First-principles data

Al$_4$Ti (R-3m, No. 166), (11-20) slab, slab thickness = 8.8 Å by EAM (force field) -> surface energy γ 1.00 J/m²
CuCrS$_2$ (copper chromium disulfide) (R3m, No. 160), (11-20) slab, slab thickness = 3.5 Å by LDA (remark: doubtful: it includes the strain energy of another functional's geometry) -> surface energy γ 0.68 J/m²
WN (P63mc), (10-10) surface, 5.1 Å film by PBE -> surface energy γ 1.03 J/m²
TlKBr$_2$ (P-3m1, No. 164), (11-20) slab, slab thickness = 4.5 Å by PBE (remark: doubtful: it includes the strain energy of another functional's geometry) -> surface energy γ 0.19 J/m²
ordered Zr$_{0.5}$Ti$_{0.5}$Si$_2$ (P2/c, No. 13), (001) slab, slab thickness = 6.4 Å by vdW-DF-C09 (remark: doubtful: it includes the strain energy of another functional's geometry) -> surface energy γ 2.44 J/m²
CrTiP (P-62m, No. 189), (10-10) slab, slab thickness = 22.2 Å by r2SCAN (remark: doubtful: it includes the strain energy of another functional's geometry) -> surface energy γ 2.65 J/m²
orthorhombic nickel germanide, (001) slab, slab thickness = 5.8 Å by PBEsol (remark: doubtful: it includes the strain energy of another functional's geometry) -> surface energy γ 1.52 J/m²
HfTa$_4$C$_5$ (tetratantalum hafnium pentacarbide) (C2/m, No. 12), (100) slab, slab thickness = 18.3 Å by PET-MAD-S 1.6 (machine-learned potential) -> surface energy γ 3.74 J/m²
HgS (P63mc), (10-10) surface, 7.2 Å film by LDA (remark: doubtful: it includes the strain energy of another functional's geometry) -> surface energy γ 0.58 J/m²
NiBaS$_2$ (P4/nmm, No. 129), (100) slab, slab thickness = 4.3 Å by SevenNet-l3i5 (machine-learned potential) -> surface energy γ 0.43 J/m²
rock-salt silver chloride (Fm-3m, No. 225), (001) slab, slab thickness = 14.0 Å by PBE -> surface energy γ 0.12 J/m²
LiTiO2 (I41/amd), (001) surface, 6.3 Å film by SevenNet-l3i5 (machine-learned potential) -> surface energy γ 0.90 J/m²